monoclinic MgZn3TeSe3 [Pm] by HSE06 -> ⟨d⟩ from the Mg site to its 4 NNs 2.610 Å
monoclinic Mg2Zn2Se3Te [C2] by PBEsol -> ⟨d⟩ from the Mg site to its 4 NNs 2.622 Å
monoclinic Mg2Si2P3Sb [C2] by r²SCAN -> ⟨d⟩ from the Mg site to its 4 NNs 2.619 Å
monoclinic Mg3SSeTe [Cm] by r²SCAN -> ⟨d⟩ from the Mg site to its 4 NNs 2.611 Å
monoclinic Li2MgGeS2Se2 [C2] by r²SCAN -> ⟨d⟩ from the Mg site to its 4 NNs 2.540 Å
monoclinic MgZn5S4Te2 [Cm] by r²SCAN -> ⟨d⟩ from the Mg site to its 4 NNs 2.466 Å
monoclinic CdHg2MgS4 [Cm] by HSE06 -> ⟨d⟩ from the Mg site to its 4 NNs 2.464 Å